an isolated pair of neutral N and Hf atoms (lowest electronic state found, relative to the separate atoms) was studied in scalar-relativistic LDA (remark: not checked against measurements), where its interatomic potential at 0.2 Å equals 8002.4 eV, its interatomic potential at 0.25 Å equals 4866.5 eV, its interatomic potential at 0.3 Å equals 3161.7 eV, its interatomic potential at 0.35 Å equals 2122.0 eV, its interatomic potential at 0.4 Å equals 1459.6 eV and its interatomic potential at 0.45 Å equals 1031.4 eV.
a two-atom system of uncharged Y and Os in free space (lowest state found, E(AB) − E(A) − E(B)) was studied in scalar-relativistic MP2 (remark: not checked against measurements), where its interatomic potential at 0.4 Å equals 6882.6 eV, its interatomic potential at 0.7 Å equals 1036.1 eV, its interatomic potential at 0.8 Å equals 617.8 eV, its interatomic potential at 0.9 Å equals 371.3 eV and its interatomic potential at 1 Å equals 223.9 eV.
Within scalar-relativistic ωB97M-V, an isolated pair of neutral B and Ir atoms (lowest electronic state found, relative to the separate atoms) (remark: not checked against measurements) is found to have an interatomic potential at 0.2 Å of 6119.2 eV, an interatomic potential at 0.25 Å of 3744.4 eV, an interatomic potential at 0.3 Å of 2452.1 eV, an interatomic potential at 0.35 Å of 1662.4 eV, an interatomic potential at 0.4 Å of 1154.3 eV and an interatomic potential at 0.45 Å of 821.6 eV.
a two-atom system of uncharged H and Li in free space (lowest state found, E(AB) − E(A) − E(B)) was studied in scalar-relativistic Hartree-Fock (remark: not checked against measurements), where its interatomic potential at 1.2 Å equals -0.583 eV.
an isolated pair of neutral He and Ag atoms (lowest electronic state found, relative to the separate atoms) was studied in scalar-relativistic PBE0 (remark: not checked against measurements), where its interatomic potential at 2.2 Å equals 0.286 eV, its interatomic potential at 2.4 Å equals 0.172 eV, its interatomic potential at 2.6 Å equals 0.102 eV and its interatomic potential at 2.8 Å equals 0.059 eV.
Within scalar-relativistic ωB97M-V, a two-atom system of uncharged F and Ar in free space (lowest state found, E(AB) − E(A) − E(B)) (remark: not checked against measurements) is found to have an interatomic potential at 0.1 Å of 11922.5 eV, an interatomic potential at 0.125 Å of 8370.2 eV, an interatomic potential at 0.15 Å of 6174.5 eV, an interatomic potential at 0.2 Å of 3643.3 eV, an interatomic potential at 0.25 Å of 2292.5 eV and an interatomic potential at 0.3 Å of 1522.2 eV.
Within scalar-relativistic PBE0, a two-atom system of uncharged Si and Ar in free space (lowest state found, E(AB) − E(A) − E(B)) (remark: not checked against measurements) is found to have an interatomic potential at 2.8 Å of -0.010 eV.
Within scalar-relativistic Hartree-Fock, an isolated pair of neutral C and Mo atoms (lowest electronic state found, relative to the separate atoms) (remark: not checked against measurements) is found to have an interatomic potential at 0.125 Å of 11578.0 eV, an interatomic potential at 0.15 Å of 8365.7 eV, an interatomic potential at 0.2 Å of 4913.5 eV, an interatomic potential at 0.25 Å of 3173.8 eV, an interatomic potential at 0.3 Å of 2103.3 eV and an interatomic potential at 0.35 Å of 1434.0 eV.
a two-atom system of uncharged Be and Rb in free space (lowest state found, E(AB) − E(A) − E(B)) was studied in scalar-relativistic ωB97M-V (remark: not checked against measurements), where its interatomic potential at 1.4 Å equals 11.08 eV, its interatomic potential at 1.5 Å equals 8.395 eV, its interatomic potential at 1.6 Å equals 6.561 eV, its interatomic potential at 1.8 Å equals 4.246 eV, its interatomic potential at 2 Å equals 2.785 eV and its interatomic potential at 2.2 Å equals 1.782 eV.
an isolated pair of neutral Cu and Tc atoms (lowest electronic state found, relative to the separate atoms) was studied in scalar-relativistic ωB97M-V (remark: not checked against measurements), where its interatomic potential at 0.3 Å equals 7969.7 eV, its interatomic potential at 0.35 Å equals 5359.0 eV, its interatomic potential at 0.4 Å equals 3711.1 eV, its interatomic potential at 0.45 Å equals 2647.1 eV, its interatomic potential at 0.5 Å equals 1945.9 eV and its interatomic potential at 0.6 Å equals 1036.8 eV.
a two-atom system of uncharged Cd and La in free space (lowest state found, E(AB) − E(A) − E(B)) was studied in scalar-relativistic LDA (remark: not checked against measurements), where its interatomic potential at 0.35 Å equals 9711.3 eV, its interatomic potential at 0.4 Å equals 6773.9 eV, its interatomic potential at 0.45 Å equals 4858.1 eV, its interatomic potential at 0.5 Å equals 3568.7 eV, its interatomic potential at 0.6 Å equals 1971.4 eV and its interatomic potential at 0.7 Å equals 1152.4 eV.
Within scalar-relativistic MP2, a two-atom system of uncharged Xe and Tl in free space (lowest state found, E(AB) − E(A) − E(B)) (remark: not checked against measurements; less sure, as one determinant describes the pair poorly) is found to have an interatomic potential at 0.8 Å of 955.0 eV.
a two-atom system of uncharged Fe and Ir in free space (lowest state found, E(AB) − E(A) − E(B)) was studied in scalar-relativistic LDA (remark: not checked against measurements; lacks spin-orbit coupling, which matters here), where its interatomic potential at 1.6 Å equals -0.040 eV, its interatomic potential at 1.8 Å equals -4.542 eV and its interatomic potential at 2 Å equals -5.672 eV.
an isolated pair of neutral Be and Ar atoms (lowest electronic state found, relative to the separate atoms) was studied in scalar-relativistic PBE0 (remark: not checked against measurements), where its interatomic potential at 1.3 Å equals 8.577 eV, its interatomic potential at 1.4 Å equals 5.935 eV, its interatomic potential at 1.5 Å equals 4.245 eV, its interatomic potential at 1.6 Å equals 3.148 eV, its interatomic potential at 1.8 Å equals 1.901 eV and its interatomic potential at 2 Å equals 1.234 eV.
Within scalar-relativistic ωB97M-V, a two-atom system of uncharged O and Zn in free space (lowest state found, E(AB) − E(A) − E(B)) (remark: not checked against measurements) is found to have an interatomic potential at 0.9 Å of 50.86 eV, an interatomic potential at 1 Å of 29.55 eV, an interatomic potential at 1.1 Å of 16.33 eV, an interatomic potential at 1.2 Å of 8.274 eV, an interatomic potential at 1.3 Å of 3.524 eV and an interatomic potential at 1.4 Å of 0.859 eV.
Within scalar-relativistic Hartree-Fock, a two-atom system of uncharged As and Br in free space (lowest state found, E(AB) − E(A) − E(B)) (remark: not checked against measurements) is found to have an interatomic potential at 0.6 Å of 1057.1 eV, an interatomic potential at 0.7 Å of 585.7 eV, an interatomic potential at 0.8 Å of 342.3 eV, an interatomic potential at 0.9 Å of 212.5 eV, an interatomic potential at 1 Å of 137.8 eV and an interatomic potential at 1.1 Å of 91.47 eV.
a two-atom system of uncharged Mn and Lu in free space (lowest state found, E(AB) − E(A) − E(B)) was studied in scalar-relativistic Hartree-Fock (remark: not checked against measurements), where its interatomic potential at 0.7 Å equals 648.4 eV, its interatomic potential at 0.8 Å equals 365.1 eV, its interatomic potential at 0.9 Å equals 212.3 eV, its interatomic potential at 1 Å equals 129.2 eV, its interatomic potential at 1.1 Å equals 82.09 eV and its interatomic potential at 1.2 Å equals 54.26 eV.
an isolated pair of neutral K and W atoms (lowest electronic state found, relative to the separate atoms) was studied in scalar-relativistic CCSD(T) (remark: not checked against measurements), where its interatomic potential at 0.45 Å equals 2607.1 eV, its interatomic potential at 0.5 Å equals 1868.8 eV, its interatomic potential at 0.6 Å equals 1031.5 eV, its interatomic potential at 0.7 Å equals 607.8 eV, its interatomic potential at 0.8 Å equals 367.3 eV and its interatomic potential at 0.9 Å equals 226.9 eV.
a two-atom system of uncharged Ca and Ru in free space (lowest state found, E(AB) − E(A) − E(B)) was studied in scalar-relativistic Hartree-Fock (remark: not checked against measurements), where its interatomic potential at 1.2 Å equals 47.71 eV, its interatomic potential at 1.3 Å equals 31.16 eV, its interatomic potential at 1.4 Å equals 20.55 eV, its interatomic potential at 1.5 Å equals 13.91 eV, its interatomic potential at 1.6 Å equals 9.543 eV and its interatomic potential at 1.8 Å equals 5.071 eV.
an isolated pair of neutral Ca and Fe atoms (lowest electronic state found, relative to the separate atoms) was studied in scalar-relativistic PBE0 (remark: not checked against measurements), where its interatomic potential at 1.1 Å equals 37.02 eV, its interatomic potential at 1.2 Å equals 22.88 eV, its interatomic potential at 1.3 Å equals 14.14 eV, its interatomic potential at 1.4 Å equals 8.623 eV, its interatomic potential at 1.5 Å equals 5.264 eV and its interatomic potential at 1.6 Å equals 3.380 eV.
Within scalar-relativistic r2SCAN, a two-atom system of uncharged Mn and Ru in free space (lowest state found, E(AB) − E(A) − E(B)) (remark: not checked against measurements) is found to have an interatomic potential at 0.25 Å of 11166.7 eV, an interatomic potential at 0.3 Å of 7236.8 eV, an interatomic potential at 0.35 Å of 4843.9 eV, an interatomic potential at 0.4 Å of 3376.7 eV, an interatomic potential at 0.45 Å of 2414.9 eV and an interatomic potential at 0.5 Å of 1769.8 eV.
Within scalar-relativistic r2SCAN, a two-atom system of uncharged F and Cu in free space (lowest state found, E(AB) − E(A) − E(B)) (remark: not checked against measurements) is found to have an interatomic potential at 0.45 Å of 688.8 eV, an interatomic potential at 0.5 Å of 490.9 eV, an interatomic potential at 0.6 Å of 265.7 eV, an interatomic potential at 0.7 Å of 153.1 eV, an interatomic potential at 0.8 Å of 90.60 eV and an interatomic potential at 0.9 Å of 52.77 eV.
a two-atom system of uncharged I and W in free space (lowest state found, E(AB) − E(A) − E(B)) was studied in scalar-relativistic ωB97M-V (remark: not checked against measurements; lacks spin-orbit coupling, which matters here), where its interatomic potential at 2 Å equals 2.114 eV, its interatomic potential at 2.2 Å equals -1.334 eV and its interatomic potential at 2.4 Å equals -2.721 eV.
a single gas-phase pair of neutral B atoms (lowest state found, E(AB) − E(A) − E(B)) was studied in scalar-relativistic LDA (remark: not checked against measurements), where its interatomic potential at 0.6 Å equals 49.92 eV, its interatomic potential at 0.7 Å equals 32.49 eV, its interatomic potential at 0.8 Å equals 20.73 eV, its interatomic potential at 0.9 Å equals 12.29 eV, its interatomic potential at 1 Å equals 6.541 eV and its interatomic potential at 1.1 Å equals 1.822 eV.
Within scalar-relativistic ωB97M-V, an isolated pair of neutral Mg and Te atoms (lowest electronic state found, relative to the separate atoms) (remark: not checked against measurements) is found to have an interatomic potential at 0.6 Å of 699.4 eV, an interatomic potential at 0.7 Å of 435.8 eV, an interatomic potential at 0.8 Å of 270.2 eV, an interatomic potential at 0.9 Å of 167.8 eV, an interatomic potential at 1 Å of 106.6 eV and an interatomic potential at 1.1 Å of 69.74 eV.
a two-atom system of uncharged Cl and Sn in free space (lowest state found, E(AB) − E(A) − E(B)) was studied in scalar-relativistic CCSD(T) (remark: not checked against measurements), where its interatomic potential at 0.4 Å equals 2862.3 eV, its interatomic potential at 0.45 Å equals 2075.0 eV, its interatomic potential at 0.6 Å equals 916.5 eV, its interatomic potential at 0.7 Å equals 545.0 eV, its interatomic potential at 0.8 Å equals 329.6 eV and its interatomic potential at 0.9 Å equals 208.0 eV.
a two-atom system of uncharged Ru and Pd in free space (lowest state found, E(AB) − E(A) − E(B)) was studied in scalar-relativistic ωB97M-V (remark: not checked against measurements), where its interatomic potential at 1.4 Å equals 29.23 eV, its interatomic potential at 1.5 Å equals 17.86 eV, its interatomic potential at 1.6 Å equals 10.58 eV, its interatomic potential at 1.8 Å equals 3.259 eV, its interatomic potential at 2 Å equals -0.046 eV and its interatomic potential at 2.2 Å equals -1.071 eV.
Within scalar-relativistic MP2, a two-atom system of uncharged Mg and S in free space (lowest state found, E(AB) − E(A) − E(B)) (remark: not checked against measurements) is found to have an interatomic potential at 0.125 Å of 9829.9 eV, an interatomic potential at 0.15 Å of 7233.6 eV, an interatomic potential at 0.2 Å of 4237.9 eV, an interatomic potential at 0.25 Å of 2662.7 eV, an interatomic potential at 0.3 Å of 1779.0 eV and an interatomic potential at 0.35 Å of 1256.8 eV.
a two-atom system of uncharged Kr and Xe in free space (lowest state found, E(AB) − E(A) − E(B)) was studied in scalar-relativistic LDA (remark: the same calculation in r2SCAN missed its lab check on noble gases' repulsion below 80 eV), where its interatomic potential at 0.3 Å equals 11260.2 eV, its interatomic potential at 0.35 Å equals 7695.5 eV, its interatomic potential at 0.4 Å equals 5307.8 eV, its interatomic potential at 0.45 Å equals 3767.7 eV, its interatomic potential at 0.5 Å equals 2774.0 eV and its interatomic potential at 0.6 Å equals 1615.5 eV.
an isolated pair of neutral Ca and Te atoms (lowest electronic state found, relative to the separate atoms) was studied in scalar-relativistic PBE0 (remark: not checked against measurements), where its interatomic potential at 1.2 Å equals 84.11 eV, its interatomic potential at 1.3 Å equals 57.47 eV, its interatomic potential at 1.4 Å equals 39.43 eV, its interatomic potential at 1.5 Å equals 27.13 eV, its interatomic potential at 1.6 Å equals 18.67 eV and its interatomic potential at 1.8 Å equals 7.882 eV.
Within scalar-relativistic r2SCAN, an isolated pair of neutral Ga and Pt atoms (lowest electronic state found, relative to the separate atoms) (remark: not checked against measurements) is found to have an interatomic potential at 0.8 Å of 487.0 eV and an interatomic potential at 0.9 Å of 296.5 eV.
an isolated pair of neutral Li and Y atoms (lowest electronic state found, relative to the separate atoms) was studied in scalar-relativistic r2SCAN (remark: not checked against measurements), where its interatomic potential at 0.1 Å equals 8117.8 eV, its interatomic potential at 0.125 Å equals 5621.0 eV, its interatomic potential at 0.15 Å equals 4067.8 eV, its interatomic potential at 0.2 Å equals 2352.7 eV, its interatomic potential at 0.25 Å equals 1513.0 eV and its interatomic potential at 0.3 Å equals 1047.6 eV.